According to SOGGA, a (100)-oriented In2AlAs3 surface in C2 (film 18.9 angstroms in thickness) has an electron affinity of 4.21 eV. At the r2SCAN+rVV10 level, a (100)-oriented Sr2CuCrO3S surface in P4/nmm (film 9.7 angstroms in thickness) shows an electron affinity of 2.07 eV. At the HISS level, a (10-11)-oriented Na2ThAs2 surface in P-3m1 (film 10.3 angstroms in thickness) shows an electron affinity of 4.28 eV. At the PBEsol level, a (11-20)-oriented ordered In0.75Ga0.25Te surface in R-3m (film 4.3 angstroms in thickness) shows an electron affinity of 4.75 eV. According to HSE06, a (101)-oriented RbCo2Se2 surface in I4/mmm (film 11.0 angstroms in thickness) (remark: doubtful) has an electron affinity of 3.55 eV. At the r2SCAN level, a (100)-oriented SrCaHgP2 surface in Cmc21 (film 8.5 angstroms in thickness) shows an electron affinity of 2.98 eV. At the HSE06 level, the (100) surface of CoPSe in P21/c (11.1 Å film) shows an electron affinity of 4.31 eV. At the MS2 level, the (010) surface of CuAlSSe in Cc (15.3 Å film) shows an electron affinity of 3.53 eV. At the vdW-DF-cx level, a sheet of Bi2O2ClBr in P4mm (1 layer) (remark: doubtful) shows an electron affinity of 4.88 eV. Experimentally, InAs (phase not stated) has an electron affinity of 4.9 eV (vacuum-cleaved surface). According to PBEsol, a (001)-oriented indium arsenide surface in P42/mnm (film 10.8 angstroms in thickness) has an electron affinity of 4.58 eV. At the PBEsol level, a (100)-oriented CoVO4 surface in C2/m (film 11.0 angstroms in thickness) shows an electron affinity of 7.32 eV. According to r2SCAN+rVV10, a (110)-oriented NaO2Cl surface in C2/c (film 12.9 angstroms in thickness) has an electron affinity of 2.18 eV. At the r2SCAN level, the (11-20) surface of LiAuC2 in P-6m2 (9.4 Å film) shows an electron affinity of 4.56 eV. According to PBEsol, the (100) surface of Cd2SnGeAs4 in I-4 (12.0 Å film) has an electron affinity of 4.20 eV. According to r2SCAN+D3(BJ), a (001)-oriented dibarium silicide surface in Pnma (film 14.9 angstroms in thickness) has an electron affinity of 1.78 eV. According to HSE06, a (11-20)-oriented TlNiGaF6 surface in P312 (film 10.4 angstroms in thickness) has an electron affinity of 2.97 eV.